formula & symmetry & method & remark & ratio of bulk modulus to shear modulus & longitudinal acoustic velocity [km s⁻¹] & v$_{t}$ [km s⁻¹] & average speed of sound [km s⁻¹] & Debye temperature (Θ$_{D}$) [K] & κ$_{L}$,min [W/m·K] \\
\hline
Hf2 In1 & I4/mmm & DFT (r2SCAN) & metallic, and in good metals electrons carry most of the heat & 2.71 & 3.79 & 1.88 & 2.11 & 225 & 0.54 \\